Calculated properties

Experiment gives CsI (Pm-3m) an ionisation energy of 6.45 eV (photoelectric threshold). Calculations on the (001) surface of CsI [Fm-3m] (11.5 Å film) with HSE06@PBE yield an E_vac − E_VBM of 6.12 eV.